1. orthorhombic NbNi2V (space group No. 74): WC (remark: doubtful: it includes the strain energy of another functional's geometry) energy of mixing from NbNi and VNi in the P4/nmm structure 35.65 meV/atom